1. (001) monoclinic HfO2 surface, thickness t = 7.8 Å: PBEsol VBM depth below vacuum 7.2 eV
2. ZnMgO2 (space group R-3m), F_{O} center, on 1 of 14 sublattice sites: LDA (remark: doubtful: it includes the strain energy of another functional's geometry) energy of substitution 1.5 eV
3. (100) ReTa surface (space group Cmmm), thickness t = 7.9 Å: PBE density of states within about 0.2 eV of the Fermi energy 1.037 states/eV per atom
4. CuCaP (space group P63/mmc), Pb_{Cu} center, on 1 of 8 sublattice sites: PBE unit-cell edge length a 4.083 angstrom, unit-cell edge length c 8.256 angstrom, average bond length at the dopant site (3 nearest neighbors) 2.672 angstrom, relative change in volume per atom 5.793 %
5. 15R-SiC (space group R3m), Si_{C}^{×} center (site 2 of 5), in the carbon-rich limit, using a cell of 40 atoms: PBEsol defect formation enthalpy ΔH_f 5.1 eV
6. (110) cubic GaP surface, thickness t = 7.8 Å: PBE E_vac − E_CBM 4.1 eV; vs experimental value: electron affinity = 3.45 eV (single crystal, (110) face, cleaved surface, approximate preliminary value, photoemission)
7. (10-10) PtMg2Si surface (space group P63/mmc), thickness t = 11.1 Å: PBEsol workfunction 3.8 eV
8. ZnCdCl4 (space group C2/m), sheet, 3 layers thick: HSE06@PBE E_vac − E_CBM 3.6 eV
9. ZrHf3S8 (space group P-3m1), Ta_{Hf} center (site 1 of 2), on 1 of 9 sublattice sites: r2SCAN+rVV10 energy of substitution 2.4 eV
10. (11-20) α-GaLiO2 surface, thickness t = 5.8 Å: PBE VBM depth below vacuum 6.0 eV
11. Si4GeSn3 (space group R3m), Sn_{Si}^{×} center (site 4 of 4), 32-atom simulation cell, with respect to the elemental phases: LDA (remark: doubtful: it includes the strain energy of another functional's geometry) defect formation enthalpy ΔH_f 0.0 eV
12. CdLi2SiGe2 (space group R3m), Zn_{Li} center (site 2 of 2), on 1 of 8 sublattice sites: PET-MAD-S 1.6 (machine-learned potential) energy of substitution 1.2 eV
13. (100) Ni5Pt surface (space group Cmmm), thickness t = 7.2 Å: MEAM (force field) surface energy 1.9 J m-2
14. WSiC2 (space group R3m): PET-OMAD-S (machine-learned potential) elastic stiffness constant C44 58.15 GPa, Poisson's ratio (Voigt–Reuss–Hill average) 0.339, polycrystalline P-wave velocity 6.310 km/s, speed of sound (shear waves, polycrystal) 3.116 km/s, Debye temperature (elastic) 461.6 K
15. (110) In2PAs surface (space group I-42d), thickness t = 6.4 Å: PBE average nearest-neighbour interatomic distance 2.590 angstrom, geometric slab thickness excluding atomic radii 4.896 angstrom, minimum atomic pair distance r_min 2.542 angstrom
16. In4CdMgO8 (space group F-43m): MACE-MPA-0+D3(BJ) (machine-learned potential) speed of sound (shear waves, polycrystal) 2.800 km/s, Debye temperature (elastic) 392.1 K